Computed values

Q: What does optB88-vdW give for Mn substituting for Sn (next to 1 Ge and 3 Sn) in Sn5Ge7 [P3] (1 in 15) (remark: doubtful: it includes the strain energy of another functional's geometry)?
A: The ΔE_sub is 1.40 eV.

Q: What does BLYP give for Ga on the Zn site (GaZn) in Ca2MgZnBi4 [C2, No. 5] (substitution level 1/4) (remark: doubtful: it includes the strain energy of another functional's geometry)?
A: The ΔE_sub is 0.46 eV.

Q: What does HSE give for Zr on the Hf site (ZrHf) (site 1 of 3) in Hf3SnO8 [P2, No. 3] (substitution level 1/6) (remark: doubtful: it includes the strain energy of another functional's geometry)?
A: The ΔE_sub is 0.34 eV.

Q: What does GGA-PBEsol give for As on the O site (AsO) in 2H-YCuO2 (substitution level 1/16) (remark: doubtful: the cell isn't fully relaxed)?
A: The ΔE_sub is 5.52 eV.

Task: estimate the GGA-PBEsol result for Se on the P site (SeP) in Ca2Ni4PAs3 [P-4m2, No. 115] (substitution level 1/4).
Answer: ΔE_sub 0.32 eV

Task: estimate the r2SCAN+D3(BJ) result for Au substituting for Ge in chalcopyrite ZnGeP2 [I-42d] (1 in 8) (remark: doubtful).
Answer: ΔE_sub 2.12 eV

Task: estimate the mBEEF result for Br on the S site (BrS) (site 3 of 7) in TaW3S7Te [P1, No. 1] (substitution level 1/14) (remark: doubtful: it includes the strain energy of another functional's geometry).
Answer: ΔE_sub 0.33 eV

Q: What does r2SCAN+rVV10 give for Fe on the Pt site (FePt) (next to 11 Cu and 1 Pt) in Pt3Cu8 [C2/m, No. 12] (substitution level 1/9) (remark: doubtful: it includes the strain energy of another functional's geometry)?
A: The ΔE_sub is 0.96 eV.

Task: estimate the r²SCAN result for Nb on the Ti site (NbTi) (site 2 of 2) in Ti4GaC2As [P-6m2, No. 187] (substitution level 1/16).
Answer: ΔE_sub 0.27 eV

Task: estimate the r²SCAN result for Si on the Ga site (SiGa) in InGa2AlP4 [P-42m, No. 111] (substitution level 1/8).
Answer: ΔE_sub 1.79 eV

Task: estimate the GGA-PBEsol result for Au on the Ni site (AuNi) in TiCoNiCu [Pmmm, No. 47] (substitution level 1/8).
Answer: ΔE_sub 0.89 eV

Task: estimate the r²SCAN result for Fe on the vanadium site (Fe_V) (site 1 of 4) in ordered Zr0.25Ti0.75V2 [P3m1, No. 156] (substitution level 1/24).
Answer: ΔE_sub -0.88 eV

Task: estimate the r²SCAN result for Na substituting for Zr in YZr2Zn9 [C2/m] (1 in 6).
Answer: ΔE_sub 1.28 eV

Q: What does r2SCAN+rVV10 give for Cu substituting for Ag in La3Ag2Al7 [R-3m] (1 in 8)?
A: The ΔE_sub is 0.00 eV.

Q: What does PET-MAD-S 1.6 (machine-learned potential) give for Pd on the Si site (PdSi) in fluorite-type cobalt disilicide (substitution level 1/32)?
A: The ΔE_sub is 1.12 eV.

Q: What does HSE give for Al on the Sn site (AlSn) (site 2 of 4) in La3Ru2Sn7 [P2/m, No. 10] (substitution level 1/14)?
A: The ΔE_sub is 0.31 eV.